Computed values

Formula; Space group; System; Method; Average volume per atom [Å^3/atom]
TiSi3C4; R3m, #160; pressurized to 4 GPa; PBEsol; 10.8
MgBr2; R-3m, #166; -; optPBE-vdW; 27.6